DFT results

We ran revTPSS on ordered Sn$_{0.5}$Ge$_{0.5}$O in P4mm (remark: doubtful: it includes the strain energy of another functional's geometry) and found that its ΔH$_{mix}$ relative to SnO (P4/nmm) and GeO (P4/nmm) is 15.17 meV per atom.